DFT results

[r²SCAN] amorphous indium-gallium oxide (2:1 In:Ga), In atom (bonded to 6 O; 3.14 Å from the defect) at interstitial H (charge +1; as a hydroxyl; nearest metals Ga at 2.5 Å, In at 2.7 Å, In at 2.8 Å, Ga at 3.1 Å and In at 3.1 Å) (remark: such values missed their lab check, which had only other elements; a learned potential made the glass; includes a lasting rearrangement of the glass): quadrupole coupling C_Q of ¹¹⁵In = 316 MHz, field-gradient asymmetry η = 0.15
[r²SCAN] amorphous In-Ga-Zn-O (In:Ga:Zn = 3:2:1), In atom (bonded to 6 O; to 5 O without the defect; 2.69 Å from the defect) at interstitial H (charge +1; as a hydroxyl; nearest metals Ga at 2.4 Å, Zn at 2.7 Å, In at 2.7 Å, Ga at 2.8 Å and In at 3.2 Å) (remark: such values missed their lab check, which had only other elements; a learned potential made the glass): quadrupole coupling C_Q of ¹¹⁵In = 285 MHz, field-gradient asymmetry η = 0.80
[r2SCAN with semicore states] amorphous In-Ga-Zn oxide (In:Ga:Zn = 3:1:1), In atom (bonded to 5 O at 2.00 to 2.25 Å), defect-free, quenched sample 7 (remark: such values missed their lab check, which had only other elements; a learned potential made the glass): quadrupole coupling C_Q of ¹¹⁵In = -251 MHz
[r²SCAN] amorphous In-Ga-Zn oxide (In:Ga:Zn = 2:3:1), In atom (bonded to 6 O; 2.62 Å from the defect) at interstitial H (charge -1; as a hydroxyl; nearest metals In at 2.6 Å, In at 2.7 Å, In at 2.7 Å, In at 2.8 Å and In at 2.9 Å) (remark: such values missed their lab check, which had only other elements; a learned potential made the glass; it may ionize in a larger cell; metals trap two of the electrons, and in HSE06 such forms are almost never as stable as charge +1; includes a lasting rearrangement of the glass): quadrupole coupling C_Q of ¹¹⁵In = 150 MHz, field-gradient asymmetry η = 0.39
[HSE06 on r2SCAN geometries] amorphous In-Ga-Zn-O (In:Ga:Zn = 5:1:3), In atom (bonded to 5 O and 1 H; to 5 O without the defect; 2.31 Å from the defect) at an O vacancy with one H 3.7 Å away (charge +1; as H on metal; the missing O was bonded to 3 In and 1 Zn; the metals nearest to the vacant site are Zn at 1.6 Å, In at 2.1 Å, In at 2.6 Å, Zn at 3.0 Å and In at 3.0 Å) (remark: such values missed their lab check, which had only other elements; a learned potential made the glass): quadrupole coupling C_Q of ¹¹⁵In = 322 MHz
[r²SCAN] amorphous indium-zinc oxide (5:1 In:Zn), In atom (bonded to 5 O; 3.52 Å from the defect) at an O vacancy holding two H (charge +2; as one H on metal and a hydroxyl; the missing O was bonded to 3 In; nearest metals In at 2.0 Å, In at 2.3 Å, In at 2.7 Å, Zn at 2.8 Å and In at 3.5 Å) (remark: such values missed their lab check, which had only other elements; a learned potential made the glass): quadrupole coupling C_Q of ¹¹⁵In = 220 MHz, field-gradient asymmetry η = 0.38
[HSE06 on r2SCAN geometries] amorphous form of In₂O₃, In atom (bonded to 6 O; 2.40 Å from the defect) at interstitial H (charge +1; as a hydroxyl; nearest metals In at 2.4 Å, In at 2.4 Å, In at 2.5 Å, In at 2.7 Å and In at 3.5 Å) (remark: such values missed their lab check, which had only other elements; a learned potential made the glass; the structure isn't a minimum in HSE06): quadrupole coupling C_Q of ¹¹⁵In = 243 MHz
[r2SCAN with semicore states] amorphous indium-zinc oxide (1:2 In:Zn), In atom (bonded to 6 O at 2.12 to 2.34 Å), undefected host, quenched structure no. 6 (remark: such values missed their lab check, which had only other elements; a learned potential made the glass; the sign means little, as η is near 1): quadrupole coupling C_Q of ¹¹⁵In = -113 MHz
[LAK on r2SCAN geometries] amorphous In-Zn oxide (In:Zn = 2:1), In atom (bonded to 6 O at 2.11 to 2.51 Å), defect-free, quenched sample 7 (remark: such values missed their lab check, which had only other elements; a learned potential made the glass; the sign means little, as η is near 1): quadrupole coupling C_Q of ¹¹⁵In = 148 MHz
[HSE06 on r2SCAN geometries] amorphous In-Ga-Zn oxide (In:Ga:Zn = 1:3:6), In atom (bonded to 5 O; 3.54 Å from the defect) at an O vacancy (charge 0; the missing O was bonded to 1 Ga and 3 Zn; nearest metals Ga at 1.4 Å, Zn at 1.7 Å, Zn at 1.8 Å, Zn at 2.5 Å and Zn at 3.5 Å) (remark: such values missed their lab check, which had only other elements; a learned potential made the glass; the sign means little, as η is near 1): quadrupole coupling C_Q of ¹¹⁵In = 150 MHz
[LAK on r2SCAN geometries] amorphous In-Ga-Zn-O (In:Ga:Zn = 10:1:1), In atom (bonded to 5 O; 3.78 Å from the defect) at an O vacancy (charge 0; the missing O was bonded to 4 In; nearest metals In at 1.5 Å, In at 1.9 Å, In at 2.4 Å, In at 2.6 Å and In at 3.7 Å) (remark: such values missed their lab check, which had only other elements; a learned potential made the glass; includes a lasting rearrangement of the glass): quadrupole coupling C_Q of ¹¹⁵In = 150 MHz
[r²SCAN] amorphous In-Ga oxide (In:Ga = 1:5), In atom (bonded to 6 O; to 5 O without the defect; 3.19 Å from the defect) at interstitial H (charge -1; as a hydroxyl; nearest metals Ga at 2.4 Å, Ga at 2.7 Å, In at 2.7 Å, Ga at 2.8 Å and In at 3.2 Å) (remark: such values missed their lab check, which had only other elements; a learned potential made the glass; it may ionize in a larger cell; metals trap two of the electrons, and in HSE06 such forms are almost never as stable as charge +1): quadrupole coupling C_Q of ¹¹⁵In = 256 MHz, field-gradient asymmetry η = 0.88
[r²SCAN] amorphous indium-gallium oxide (3:1 In:Ga), In atom (bonded to 5 O; to 6 O without the defect; 2.20 Å from the defect) at an O vacancy (charge 0; the missing O was bonded to 4 In; nearest metals In at 1.5 Å, In at 2.2 Å, In at 2.2 Å, In at 2.5 Å and In at 3.7 Å) (remark: such values missed their lab check, which had only other elements; a learned potential made the glass): quadrupole coupling C_Q of ¹¹⁵In = -141 MHz, field-gradient asymmetry η = 0.21
[LAK on r2SCAN geometries] amorphous indium-gallium oxide (1:1 In:Ga), In atom (bonded to 5 O at 2.05 to 2.17 Å), undefected host, quenched structure no. 5 (remark: such values missed their lab check, which had only other elements; a learned potential made the glass; the sign means little, as η is near 1): quadrupole coupling C_Q of ¹¹⁵In = 95 MHz
[LAK on r2SCAN geometries] amorphous indium-zinc oxide (1:5 In:Zn), In atom (bonded to 6 O at 2.11 to 2.31 Å), undefected host, quenched structure no. 6 (remark: such values missed their lab check, which had only other elements; a learned potential made the glass): quadrupole coupling C_Q of ¹¹⁵In = 188 MHz
[HSE06 on r2SCAN geometries] amorphous InGaZnO4 of low density (4.75 g/cm³), In atom (bonded to 5 O; to 6 O without the defect; 2.25 Å from the defect) at an O vacancy (charge +2; the missing O was bonded to 3 In and 1 Ga; nearest metals In at 2.0 Å, In at 2.2 Å, Ga at 2.4 Å, In at 2.8 Å and Zn at 3.6 Å) (remark: such values missed their lab check, which had only other elements; a learned potential made the glass; includes a lasting rearrangement of the glass): quadrupole coupling C_Q of ¹¹⁵In = -117 MHz
[r²SCAN] amorphous In-Ga-Zn-O (In:Ga:Zn = 1:4:1), In atom (bonded to 6 O; 3.61 Å from the defect) at an O vacancy with one H 3.1 Å away (charge -1; as H on metal; the missing O was bonded to 3 Ga; the metals nearest to the vacant site are Ga at 1.6 Å, Ga at 2.3 Å, Ga at 2.6 Å, Ga at 3.0 Å and Zn at 3.2 Å) (remark: such values missed their lab check, which had only other elements; a learned potential made the glass; it may ionize in a larger cell; metals trap two of the electrons, and in HSE06 such forms are almost never as stable as charge +1; includes a lasting rearrangement of the glass; the sign means little, as η is near 1): quadrupole coupling C_Q of ¹¹⁵In = -135 MHz, field-gradient asymmetry η = 0.93
[r2SCAN with semicore states] amorphous In-Ga-Zn-O (In:Ga:Zn = 4:1:1), In atom (bonded to 4 O at 2.03 to 2.20 Å), undefected host, quenched structure no. 6 (remark: such values missed their lab check, which had only other elements; a learned potential made the glass; the sign means little, as η is near 1): quadrupole coupling C_Q of ¹¹⁵In = 321 MHz
[r2SCAN with semicore states] amorphous In-Ga-Zn-O (In:Ga:Zn = 5:1:6), In atom (bonded to 5 O at 2.03 to 2.25 Å), undefected host, quenched structure no. 6 (remark: such values missed their lab check, which had only other elements; a learned potential made the glass): quadrupole coupling C_Q of ¹¹⁵In = -221 MHz